When the F⁻ + SnCl<sub>3</sub>⁺ ion-pair channel of gas-phase SnFCl<sub>3</sub> under electron impact is calculated with B2GP-PLYP-D3(BJ)//ωB97X-D3(BJ) (remark: not checked against measurements), the thermodynamic threshold energy at 0 K is 9.86 eV. We ran r²SCAN-D4//ωB97X-D3(BJ) on the gas-phase dissociative electron attachment e⁻ + SnMe(NH2)3 → SnMe(NH2)2⁻ + NH2 (remark: not checked against measurements) and found that its thermodynamic threshold energy at 0 K is 1.19 eV.